DFT results

r2SCAN predicts that BaCu$_{2}$GeS$_{3}$Se (space group P1) has a formation energy of -0.91 eV/atom.

r2SCAN+D3(BJ)-ATM predicts that BaScAgTe$_{3}$ (space group Cmcm) has a formation energy of -1.36 eV/atom.